Simulation summary

At the harmonic transition-state theory on rev-vdW-DF2 level, SiH2N(C(CH3)(NCH3))(CH3)* + H* formation from SiH3N(C(CH3)(NCH3))(CH3)* on a (0001)-oriented Ru surface (remark: this method missed its lab check on barriers; it probably has a faster way to split; no saddle, as the path falls straight to the products; a reactant or product has no intact minimum) shows a log10 of the backward rate constant in s⁻¹ (300 °C, per site at unit coverages) of 5.9.
At the optB88-vdW//r2SCAN+rVV10 level, the reaction MoF5* + H2 → MoHF4* + HF on MoF6-reacted AlN(0001) (N-H* → N-MoF5*, HF byproduct) with an initial termination of NH2 on 3/4 and NH3 on 1/4 of the top Al sites (lateral cell area: 1.00 nm²) (remark: not checked against measurements; the polar slab has an unscreened field; the precursor's own reaction is doubtful; the reference surface relaxed to a lower form) shows a reaction energy (from the separated reactants to the separated products) of 1.11 eV.
At the rev-vdW-DF2//r2SCAN+rVV10 level, the removal of one surface atom as ZnF2(g) on initially clean amorphous InGaZnO4 with 7.7 O atoms per nm² each replaced by 2 F (lateral cell area of 1.16 nm²) (remark: not checked against measurements; a rebuilt layer, which a real surface needn't reach; an upper bound; one patch of a glass that a learned potential made) shows a removal energy (at the easiest site found, with any ligands taken from the surface) of 2.92 eV.
At the r2SCAN meta-GGA level, an O atom (bonded to 3 Ga; 3.71 Å from the defect) at interstitial H (charge -1; as a hydroxyl; nearest metals Ga at 2.4 Å, Ga at 2.4 Å, Zn at 2.9 Å, Ga at 2.9 Å and Ga at 3.3 Å) in amorphous Ga-Zn oxide (Ga:Zn = 5:1) (remark: not checked against measurements; a learned potential made the glass; metals trap two of the electrons, and in HSE06 such forms are almost never as stable as charge +1; without the cell's charged background, about 0.2 eV higher per unit of positive charge; with the core hole its sign may differ) shows an initial-state O 1s binding-energy shift (relative to its element's mean in the defect-free film) of 0.19 eV and an initial-state O 1s binding-energy shift (relative to the same atom without the defect) of -0.26 eV.
At the LAK + Boltzmann transport with a constant mean free path level, SrZn2Ge2 (I4/mmm, #139) (structure optimized with r2SCAN) (remark: not checked against measurements) shows a transverse orbital magnetoresistance Δρ/ρ (averaged over three axes, with field times mean free path at 100 T nm) of 4.3 %, a transverse orbital magnetoresistance Δρ/ρ (averaged over three axes, with field times mean free path at 1000 T nm) of 98 %, a longitudinal orbital magnetoresistance Δρ/ρ (averaged over three axes, with field times mean free path at 100 T nm) of 2.0 % and a longitudinal orbital magnetoresistance Δρ/ρ (averaged over three axes, with field times mean free path at 1000 T nm) of 23 %.
At the optB88-vdW//r2SCAN+rVV10 level, HfCl4 adsorbed on a full inhibitor layer of trimethoxy(phenyl)silane (bound by SiPh(OMe)3 + H* → SiC8H11O2* + CH4O; 2.5 per nm²), less one molecule per cell, on amorphous HfO2 with 6.7 OH per 100 Å² of surface (lateral cell area: 1.19 nm²) (remark: not checked against measurements; includes a rearrangement of the surface; one patch of a glass that a learned potential made; the reference layer relaxed to a lower form) shows a molecular adsorption energy (negative if bound) of -2.47 eV.
According to HSE06 + transition-state theory with a kT/h prefactor, oxygen atom at a regular site near the amorphous Al2O3/amorphous InGa3Zn2O8 interface (1.6 Å into the amorphous InGa3Zn2O8 from interface 2, total charge +1, reaction: O-H → H on another O, sought towards the channel's middle) (remark: one path at one site in one model; not checked against measurements) has a log10 of the zero-point-corrected forward rate per second (at 125 °C) of 7.2 and a log10 of the zero-point-corrected forward rate per second (at 400 °C) of 9.8.
At the PBE0-D3(BJ)//ωB97X-D3(BJ) level, the gas-phase dissociative ionization e⁻ + Ru(dmpd)2 → Ru(dmpd)⁺ + dmpd + 2 e⁻ (dmpd: 2,4-dimethylpentadienyl) (remark: not checked against measurements) shows a thermochemical threshold energy at 0 K of 10.14 eV.
At the HSE06-D3(BJ)//r2SCAN+rVV10 level, the reaction Ru(cymene)(chd) → Ru(cymene)* + chd (Ru(cymene)(chd) = (1,3-cyclohexadiene)(p-cymene)ruthenium) on OH- and NH-terminated β-Si3N4(0001) (6.0 OH/nm², 6.0 NH/nm²) (lateral cell area: 1.50 nm²) (remark: not checked against measurements; the slab has a lower form) shows a reaction energy (from the separated reactants to the separated products) of 2.47 eV.
According to rev-vdW-DF2//r2SCAN+rVV10, the reaction In* + 3 HCl(g) + pyridine(g) → In vacancy holding 3 H + InCl3(py)(g) (py = pyridine) at a top In atom (originally bonded to 5 O) on clean In2O3(111), bixbyite (D5_3) structure (lateral cell area of 1.78 nm²) (remark: not checked against measurements; the last uptake includes an O atom's return to its site) has an overall reaction energy per atom removed of -2.59 eV.
According to r2SCAN meta-GGA, a B interstitial defect in OsAl (Pm-3m, #221) (in 1 bar B2H6 + 1 bar H2, provided no compound precipitates) (remark: not checked against measurements; beyond the dilute limit, so only a formal value) has a log10 of the solubility in B atoms per host atom (800 °C) of 0.7.
According to ωB97X-D3(BJ), gaseous Ru(Me-amd)2(CO)⁺ (doublet, cation of: carbonylbis(N,N'-dimethylacetamidinato)ruthenium) has a zero-point energy of 7.435 eV.
According to HSE06 hybrid DFT, an O atom (bonded to 2 In at 2.03 to 2.21 Å and 1 Hf at 2.04 Å; 1.0 Å into the amorphous In2O3 from the interface) in a stack of amorphous HfO2 on amorphous In2O3 (remark: one small model of the interface) has an intrinsic-atomic-orbital (IAO) charge of O (ground state) of -0.80 e.
According to PBEsol + Boltzmann transport with a constant mean free path, CsCl-type ScRu (structure optimized with r2SCAN) (remark: the same calculation in r2SCAN missed its lab check) has an apparent carrier density from the size of the mean Hall coefficient at 295 K of 6.72 ×10²² cm⁻³ and a Hall mobility at 295 K per nm of mean free path of 1.50 cm²/(V s).
At the HSE06 hybrid DFT level, freestanding monolayer 2H-MoTe2 with N2 at the Te site (remark: not checked against measurements) shows a formation energy when neutral (from N2 gas and solid Te) of 3.04 eV.
According to r2SCAN + transition-state theory with a kT/h prefactor, oxygen atom at a regular site near the amorphous HfO2/amorphous InGaZnO4 interface (5.6 Å into the amorphous HfO2 from interface 2, total charge +1, reaction: among the atoms of O-H, a step that breaks O-H and forms Zn-O, Hf-O, Hf-H and O-H) (remark: one path at one site in one model; a more direct path may be much lower; not checked against measurements) has a log10 of the zero-point-corrected forward rate per second (at 125 °C) of 0.6, a log10 of the zero-point-corrected forward rate per second (at 400 °C) of 5.9, a log10 of the zero-point-corrected reverse rate per second (at 125 °C) of -4.8 and a log10 of the zero-point-corrected reverse rate per second (at 400 °C) of 2.7.
At the transition-state theory with Eckart tunneling on r2SCAN-D4//ωB97X-D3(BJ) level, the gas-phase reaction CH3C(O)OH + cyclo[OSiH2OSiH2OSiH2OSiH2] → CH3C(O)OSiH2OSiH2OSiH2OSiH2OH (second reactant: a molecular model of a siloxane ring of four Si; surface modeled: silica) (remark: not checked against measurements) shows a log10 of the rate constant in cm³ molecule⁻¹ s⁻¹ (100 °C, high-pressure limit) of -21.6, a log10 of the rate constant in cm³ molecule⁻¹ s⁻¹ (200 °C, high-pressure limit) of -20.3, a log10 of the rate constant in cm³ molecule⁻¹ s⁻¹ (300 °C, high-pressure limit) of -19.5 and a log10 of the rate constant in cm³ molecule⁻¹ s⁻¹ (400 °C, high-pressure limit) of -18.8.
At the HSE06 ΔSCF on HSE06+D3(BJ) geometries level, a Hf atom (bonded to 7 O at 1.98 to 2.34 Å; 2.0 Å from the defect's centre; 2.9 Å into the amorphous HfO2 from the interface) at an O dangling bond (backed by two Hf) (charge -1; 1.6 Å into the amorphous HfO2 from the interface) in a stack of a-HfO2-coated WSe2 monolayer (remark: atoms' shifts narrowly missed their lab check; one small model of the interface; the frozen core made Hf's shifts 21% too large in test molecules) shows a core-level Hf 4f binding-energy shift (relative to the same atom without the defect) of -0.62 eV.
At the rev-vdW-DF2 with HSE06 band edges level, As on a lattice site in cubic diamond (carbon) (μ_i = μ_i(pure element) for every species) (remark: not converged with the cell's size; not checked against measurements) shows a formation energy with Fermi level in mid gap of 8.71 eV and a most stable charge with Fermi level in mid gap of 1 e.
According to RPBE on r2SCAN geometries, vacancy-mediated Ge diffusion in titanium trialuminide (I4/mmm, #139) (occupying the Al lattice site, associated with a missing Al atom) (remark: the same calculation in r2SCAN missed its lab check; an upper bound) has an activation energy of diffusion at a fixed vacancy concentration of 0.81 eV.
At the ωB97X-D3(BJ) level, the gas-phase abstraction reaction of ZrCl4 with SiH3 to give ZrCl3 and SiH3Cl shows a Hirshfeld charge on the Zr in the first product of 0.58 e, a Si-Cl distance (new bond in the second product) of 2.05 Å, a Si-Cl Mayer bond order (new bond in the second product) of 1.13 and a Hirshfeld charge on the Si in the second product of 0.34 e.
At the optB88-vdW//rev-vdW-DF2 level, the reaction SiCl* → Cl* + Si* on Mo(110) (remark: the same calculation in rev-vdW-DF2 missed its lab check; the saddle is mainly another motion than the bond's breaking) shows an activation barrier from the adsorbed reactant of 0.37 eV.
According to scalar-relativistic Hartree-Fock, a neutral Cl atom interacting with a neutral Hf atom in vacuum (most stable electronic state found within the spin-unrestricted approach) (remark: unlike r2SCAN's) has a net number of unpaired spins (1 Å apart) of 5, a net number of unpaired spins (1.1 Å apart) of 5 and a net number of unpaired spins (1.2 Å apart) of 5.
According to DD-r2SCAN, substitutional Ge on the Si site in α-quartz silica (M_tot = 0 μ_B at q = 0, M_tot = 1 μ_B at q = -1) (remark: the same atoms are lower as another defect; from an extrapolated curve; such values missed their lab check) has a relaxation energy (charge -1, from the geometry of charge 0) of 3.02 eV.